DFT results

1. CaCu5 (P6/mmm, no. 191), lattice parameters set to CaPd5 values: DFT-PBEsol nearest-neighbor distance averaged over all atoms 2.709 Å, average distance from the Cu site to its first coordination shell 2.654 Å
2. Zr2HfCN2 (I4/mmm, no. 139), lattice parameters set to Ti2HfCN2 values: DFT-PBEsol nearest-neighbor distance averaged over all atoms 2.148 Å, average of the 6 shortest interatomic distances from the Zr site 2.181 Å
3. TlYS2 (R-3m, no. 166), lattice parameters set to KYS2 values: DFT-PBEsol nearest-neighbor distance averaged over all atoms 2.839 Å, average of the 6 shortest interatomic distances from the Tl site 3.162 Å
4. C15 HfZn2 (Fd-3m, no. 227), (001) biaxial strain, ε_∥ = +1.6%, ε_⊥ = 0: DFT-PBEsol nearest-neighbor distance averaged over all atoms 2.721 Å, minimum distance from Zn to its nearest neighbors 2.577 Å, maximum distance from Zn to its first-shell neighbors 2.598 Å
5. TaSi2 (P6_222, no. 180), lattice parameters set to CrSi2 values: DFT-PBEsol nearest-neighbor distance averaged over all atoms 2.443 Å, average of the 10 shortest interatomic distances from the Ta site 2.499 Å
6. ZnGa2Se4 (I-4, no. 82), lattice parameters set to ZnGa2S4 values: DFT-PBEsol nearest-neighbor distance averaged over all atoms 2.361 Å, average of the 3 shortest interatomic distances from the Se site 2.368 Å
7. RbBi2 (Fd-3m, no. 227), lattice parameters set to KBi2 values: DFT-PBEsol nearest-neighbor distance averaged over all atoms 3.517 Å, average of the 16 shortest interatomic distances from the Rb site 3.943 Å
8. fluorite CdF2 (Fm-3m, no. 225), (001) biaxial strain, ε_∥ = +2.4%, ε_⊥ = 0: DFT-r2SCAN nearest-neighbor distance averaged over all atoms 2.377 Å, minimum distance from F to its nearest neighbors 2.377 Å, maximum distance from F to its first-shell neighbors 2.377 Å
9. YGaN2 (P3m1, no. 156), (11-20) biaxial strain, ε_∥ = -2.25%, ε_⊥ = 0: DFT-PBEsol nearest-neighbor distance averaged over all atoms 1.990 Å, minimum distance from N to its nearest neighbors 1.895 Å, maximum distance from N to its first-shell neighbors 2.277 Å
10. A15 V3Ge, lattice parameters set to V3Si values: DFT-PBEsol nearest-neighbor distance averaged over all atoms 2.393 Å, average of the 12 shortest interatomic distances from the Ge site 2.599 Å
11. AlGaN2 (R-3m, no. 166), lattice parameters set to ScGaN2 values: DFT-PBEsol nearest-neighbor distance averaged over all atoms 2.162 Å, average of the 6 shortest interatomic distances from the Al site 2.147 Å
12. Rb2PtC2 (P-3m1, no. 164), lattice parameters set to Cs2PtC2 values: DFT-PBEsol nearest-neighbor distance averaged over all atoms 2.217 Å, average of the 9 shortest interatomic distances from the Rb site 3.508 Å
13. Zn2SSe (P3m1, no. 156), (0001) biaxial strain, ε_∥ = +1.6%, ε_⊥ = 0: DFT-PBEsol nearest-neighbor distance averaged over all atoms 2.371 Å, minimum distance from Se to its nearest neighbors 2.434 Å, maximum distance from Se to its first-shell neighbors 2.462 Å
14. W2Si3 (I4/mmm), on the lattice of W2Al3: DFT-r2SCAN nearest-neighbor distance averaged over all atoms 2.692 Å, average of the 10 shortest interatomic distances from the Si site 2.733 Å
15. MgCu2Ge (Fm-3m, no. 225), lattice parameters set to LiCu2Ge values: DFT-r2SCAN nearest-neighbor distance averaged over all atoms 2.525 Å, average of the 8 shortest interatomic distances from the Mg site 2.525 Å
16. c-BP, uniaxial ε_[111] = +1.5%, ε_⊥ = 0: DFT-PBEsol nearest-neighbor distance averaged over all atoms 1.962 Å, minimum distance from P to its nearest neighbors 1.962 Å, maximum distance from P to its first-shell neighbors 1.979 Å
17. CdAl2S4 (Fd-3m, no. 227), lattice parameters set to ZnAl2S4 values: DFT-PBEsol nearest-neighbor distance averaged over all atoms 2.370 Å, average of the 4 shortest interatomic distances from the Cd site 2.395 Å
18. B4 MgO, lattice parameters set to ZnO values: DFT-PBEsol nearest-neighbor distance averaged over all atoms 1.970 Å, average of the 4 shortest interatomic distances from the Mg site 1.975 Å
19. Ni3Ge (Pm-3m, no. 221), lattice parameters set to Ni3Sn values: DFT-PBEsol nearest-neighbor distance averaged over all atoms 2.601 Å, average of the 12 shortest interatomic distances from the Ge site 2.601 Å
20. wurtzite AlN, (0001) biaxial strain, ε_∥ = +2%, ε_⊥ = 0: DFT-PBEsol nearest-neighbor distance averaged over all atoms 1.920 Å, minimum distance from Al to its nearest neighbors 1.920 Å, maximum distance from Al to its first-shell neighbors 1.920 Å
21. ZrHf2C3 (P-3m1, no. 164), lattice parameters set to ZrTa2C3 values: DFT-r2SCAN nearest-neighbor distance averaged over all atoms 2.266 Å, average of the 6 shortest interatomic distances from the Hf site 2.263 Å
22. MgZnSe2 (P3m1), -1.5% biaxial strain in the (0001) plane, other dimensions held: DFT-PBEsol nearest-neighbor distance averaged over all atoms 2.450 Å, minimum distance from Mg to its nearest neighbors 2.503 Å, maximum distance from Mg to its first-shell neighbors 2.558 Å
23. MoB (P-6m2, no. 187), lattice parameters set to MoC values: DFT-PBEsol nearest-neighbor distance averaged over all atoms 2.181 Å, average of the 6 shortest interatomic distances from the B site 2.181 Å
24. RhGa3 (Pm-3m, no. 221), lattice parameters set to RhAl3 values: DFT-r2SCAN nearest-neighbor distance averaged over all atoms 2.719 Å, average of the 12 shortest interatomic distances from the Ga site 2.719 Å